Calculated properties

With HSE12s, we obtain for a SrPtAgGa2(100) slab in P4/nmm (6.6 Å film) (remark: doubtful: it includes the strain energy of another functional's geometry) a surface energy of 0.88 J/m2.
With DFT-r2SCAN, we obtain for a V3Ir(110) slab in Fm-3m (8.4 Å film) a surface energy of 2.97 J/m2.
With EAM (force field), we obtain for a NiCuAl3(11-20) slab in R3m (5.5 Å film) a surface energy of 1.34 J/m2.
With DFT-r2SCAN, we obtain for a Cd4ZnO5(11-20) slab in R3m (7.0 Å film) a surface energy of 0.83 J/m2.
With SevenNet-l3i5 (machine-learned potential), we obtain for a Sc4Rh3Cu(110) slab in P4/mmm (4.5 Å film) a surface energy of 1.14 J/m2.
Calculations on the (11-20) surface of MgCd2STe2 in P3m1 (4.4 Å film) with DFT-r2SCAN yield a surface energy of 0.26 J/m2.
With DFT-r2SCAN, we obtain for a platinum monoboride(100) slab in I4/mmm (3.8 Å film) a surface energy of 1.98 J/m2.
Calculations on a RuIrO4(010) slab in Cmmm (6.3 Å film) with DFT-PBEsol yield a surface energy of 1.46 J/m2.
Calculations on the (110) surface of Ru2Rh2NiAl5 in P4mm (8.4 Å film) with DFT-HSE06 (remark: doubtful: it includes the strain energy of another functional's geometry) yield a surface energy of 2.28 J/m2.
With HSEsol, we obtain for a D019 Fe3Ga(10-10) slab (13.2 Å film) (remark: doubtful: it includes the strain energy of another functional's geometry) a surface energy of 1.77 J/m2.
With DFT-r2SCAN, we obtain for a CuBiO2(010) slab in C2/m (3.6 Å film) a surface energy of 0.29 J/m2.
Calculations on a LuYO4(010) slab in Cm (5.4 Å film) with DFT-PBEsol yield a surface energy of 1.50 J/m2.
With DFT-HSE06, we obtain for the (100) surface of Ru2ZnO6 in P42/mnm (9.1 Å film) (remark: doubtful: it includes the strain energy of another functional's geometry) a surface energy of 0.78 J/m2.
With DFT-r2SCAN, we obtain for a SrNi3Ge2(10-10) slab in P63/mmc (6.9 Å film) a surface energy of 1.58 J/m2.
Calculations on a SrLaO4(010) slab in Cm (10.1 Å film) with BLYP (remark: doubtful: it includes the strain energy of another functional's geometry) yield a surface energy of 0.71 J/m2.
Calculations on the (10-10) surface of MgNi3 in P63/mmc (8.9 Å film) with DFT (LDA) (remark: doubtful: it includes the strain energy of another functional's geometry) yield a surface energy of 1.72 J/m2.
Calculations on a MgYPd4Sn2(11-20) slab in R-3m (9.2 Å film) with r2SCAN+D3(BJ)-ATM (remark: doubtful: it includes the strain energy of another functional's geometry) yield a surface energy of 1.22 J/m2.
With DFT-r2SCAN, we obtain for the (110) surface of ScZrNi2 in Fm-3m (6.7 Å film) a surface energy of 1.49 J/m2.
Calculations on a LaRu2GeSi(100) slab in I4mm (8.5 Å film) with DFT-HSE06 (remark: doubtful: it includes the strain energy of another functional's geometry) yield a surface energy of 2.13 J/m2.
Calculations on a Ta3Ag2(110) slab in I4/mmm (9.5 Å film) with DFT-r2SCAN yield a surface energy of 1.97 J/m2.
Calculations on a full-Heusler Sr2AuBi(110) slab (8.3 Å film) with r2SCAN+SOC (remark: doubtful: it includes the strain energy of another functional's geometry) yield a surface energy of 0.54 J/m2.
Calculations on a SrPtTeO6(11-20) slab in P312 (10.5 Å film) with HISS (remark: doubtful: it includes the strain energy of another functional's geometry) yield a surface energy of 1.72 J/m2.
Calculations on a ScTaCo2Bi2(100) slab in Pmn21 (4.3 Å film) with DFT-HSE06 (remark: doubtful: it includes the strain energy of another functional's geometry) yield a surface energy of 1.46 J/m2.
Calculations on a CdZn2STe2(100) slab in I-4m2 (8.4 Å film) with r2SCAN+D3(BJ)-ATM yield a surface energy of 0.36 J/m2.